{"formula": "V2Pd8NiRu", "sg": "C2/m", "case": "+2.4% uniaxial deformation along [010]", "xc": "HISS", "D(E) averaged from about 0.4 eV below to about 0.4 eV above E_F [states/eV per atom]": 0.621}
{"formula": "ordered Sn0.5Ge0.4Si0.1", "sg": "Imm2", "case": "at p = 4 GPa", "xc": "HSE06 hybrid DFT", "remark": "doubtful", "theoretical E_gap [eV]": 0.27}
{"formula": "IrPtAl2", "sg": "Fm-3m", "xc": "r2SCAN meta-GGA", "D(E) averaged from about 0.2 eV below to about 0.2 eV above E_F [states/eV per atom]": 0.568, "mean Fermi speed [10⁵ m/s]": 5.349, "direction-averaged ω_p [eV]": 6.532, "ρ_0λ averaged over transport directions [10⁻¹⁶ Ω m²]": 8.135}
{"formula": "CsRb3TeHI", "sg": "Imm2", "xc": "r2SCAN meta-GGA", "maximum distance from Te to its first-shell neighbors [angstrom]": 3.988}
{"formula": "IrPd", "sg": "P-6m2", "xc": "PET-OMAD-S (machine-learned potential)", "single-crystal elastic constant C44 [GPa]": 61.63, "VRH Poisson's ratio": 0.351, "polycrystalline longitudinal elastic wave velocity v_l [km s⁻¹]": 4.858, "polycrystalline shear wave velocity [km s⁻¹]": 2.326, "θ_D from the mean sound velocity [K]": 321.1}
{"formula": "RbLiTeBr6", "sg": "P312", "xc": "DFT (PBEsol)", "theoretical E_gap [eV]": 2.59}
{"formula": "Rb3AgI4", "sg": "Cmmm", "xc": "DFT (PBEsol)", "θ_D from the mean sound velocity [K]": 103.7}
{"formula": "ordered In0.5Al0.5Se", "sg": "R3m", "xc": "AM05", "ΔE_f [eV atom⁻¹]": -0.64}